First-principles data

1. C atom in an interstitial site of the asymmetric 22° (10 -9 -1 7)/(5 -11 6 7) GB in hcp Ru, MLFF-screened site, rank 3 out of 101 counting from the most stable, areal solute concentration 0.84 atoms/nm²: RPBE (remark: not checked against measurements) segregation energy E_seg, referenced to the lowest-energy site in bulk Ru (negative means segregation is favorable) -1.53 eV